r²SCAN+rVV10 predicts that Pu3Br3Cl4 [I-43d] has a nearest neighbours (Pu–Cl) of 2.87 Å and a nearest neighbours (Pu–Br) of 3.15 Å.

r²SCAN+rVV10 predicts that C6H12O2 [No. 2] has a nearest neighbours (C–H) of 1.09 Å and a nearest neighbours (C–O) of 1.22 Å.

r2SCAN gives LaPd5Si2 [No. 71] a nearest neighbours (Pd–Si) of 2.36 Å and a nearest neighbours (La–Si) of 3.21 Å.

r²SCAN+rVV10 predicts that C8H7ClN2 [No. 15] has a nearest neighbours (C–H) of 1.08 Å, a nearest neighbours (C–N) of 1.16 Å, a nearest neighbours (C–C) of 1.38 Å and a nearest neighbours (C–Cl) of 1.74 Å.

r2SCAN predicts that Ag2Zn3Al3 [No. 155] has a nearest neighbours (Zn–Al) of 2.51 Å and a nearest neighbours (Ag–Al) of 2.80 Å.

r2SCAN gives Hf2Pd9Sn [P4/mmm] a nearest neighbours (Hf–Pd) of 2.79 Å, a nearest neighbours (Pd–Pd) of 2.80 Å and a nearest neighbours (Pd–Sn) of 2.82 Å.

r2SCAN predicts that UTeF [No. 187] has a nearest neighbours (U–F) of 2.48 Å and a nearest neighbours (U–Te) of 3.32 Å.

r²SCAN+rVV10 predicts that Co2Se2ICl [No. 25] has a nearest neighbours (Co–Cl) of 2.31 Å, a nearest neighbours (Co–Se) of 2.35 Å and a nearest neighbours (Co–I) of 2.54 Å.